DFT results

DFT (r2SCAN) run on LiNiSb (lithium nickel antimonide) [R-3m] finished: decomposition energy (negative if stable) = 24 meV per atom, electronic density of states at the Fermi level N(EF) = 0.41 per eV per atom
hybrid DFT (HSE06) run on In2GeSiO6 [P312] finished: decomposition energy (negative if stable) = 45 meV per atom
DFT (r2SCAN) run on AuGaP4 (gold gallium phosphide) [C2221] finished: decomposition energy (negative if stable) = 82 meV per atom
hybrid DFT (HSE06) run on CaHgO2 (calcium mercury oxide) [R-3m] finished: decomposition energy (negative if stable) = -129 meV per atom
DFT (r2SCAN) run on intermetallic Ra3Au [Immm] finished: decomposition energy (negative if stable) = -3 meV per atom, electronic density of states at the Fermi level N(EF) = 0.75 per eV per atom
r2SCAN+rVV10 run on NaAs4O6Br [C2/m] finished: decomposition energy (negative if stable) = 20 meV per atom
DFT (r2SCAN) run on MgPtSi (magnesium platinum silicide) [Pnma] finished: decomposition energy (negative if stable) = 106 meV per atom, electronic density of states at the Fermi level N(EF) = 0.33 per eV per atom
DFT (r2SCAN) run on NaCa2SiN3 [C2/m] finished: decomposition energy (negative if stable) = 4 meV per atom